DFT results

Calculations on SiH4 adsorbed on the clean W(110) surface (0.88 intact molecules per nm²) with vdW-DF2 (remark: partly dissociated, with a bond stretched by over 18%; at best metastable, as a reacted form is lower in r2SCAN+rVV10) yield a shortest bond from adsorbate Si to surface W of 2.58 Å.